First-principles data

Within DFT (PBEsol), Au<sub>4</sub>SnGe<sub>3</sub>As<sub>4</sub> [P1, No. 1] is found to have a Voigt–Reuss–Hill shear modulus of 31.54 GPa, a VRH Young's modulus of 82.04 GPa, a highest zone-center phonon frequency of the computed cell of 252.7 1/cm, a mixing enthalpy with respect to C2 AuSnAs and C2 AuGeAs of 7.450 meV per atom, a Poisson's ratio (Voigt–Reuss–Hill average) of 0.301 and a polycrystalline longitudinal elastic wave velocity v<sub>l</sub> of 3.513 km s⁻¹.

NaZnAsO4 [I-4] was studied in DFT (PBEsol), where its incompressibility equals 35 GPa.

Sr6TiO8 [Fm-3m] was studied in PET-OMAD-S (machine-learned potential), where its Voigt–Reuss–Hill shear modulus equals 64.51 GPa, its VRH Young's modulus equals 158.1 GPa, its elastic stiffness constant C<sub>11</sub> equals 184.3 GPa, its elastic stiffness constant C<sub>12</sub> equals 51.62 GPa, its elastic stiffness constant C<sub>44</sub> equals 63.32 GPa and its Poisson's ratio (Voigt–Reuss–Hill average) equals 0.225.

NaPt<sub>2</sub>S<sub>3</sub> (sodium platinum sulfide) [R-3m, No. 166] was studied in r2SCAN meta-GGA, where its lowest ω<sub>opt</sub>(Γ) (< 0 if imaginary) equals 63.49 1/cm.

Within PET-OMat-S (machine-learned potential), Sr<sub>2</sub>AlO<sub>3</sub>H [I4mm, No. 107] is found to have an atomic volume of 13.2 Å^3/atom.

the Ag-Al compound Ag<sub>3</sub>Al [P-6m2, No. 187] was studied in GAM, where its calculated bandgap equals 0.00 eV.

HgPb<sub>3</sub>S<sub>3</sub>Se [Pmmm, No. 47] was studied in r2SCAN meta-GGA, where its lowest ω<sub>opt</sub>(Γ) (< 0 if imaginary) equals -44.46 1/cm.

Within r2SCAN meta-GGA, ordered Mg<sub>0.2</sub>Zn<sub>0.8</sub>O [I4/mmm, No. 139] (+0.75% biaxial strain parallel to (100)) (remark: doubtful: two programs disagree under PBEsol) is found to have a calculated bandgap of 1.82 eV. Experiment gives Mg0.2Zn0.8O (alloy, wurtzite, P63mc) an optical gap of 3.75 eV (film, 300 K, nominal composition, Mg fraction 0.1725 by EDX, Tauc plot of absorption).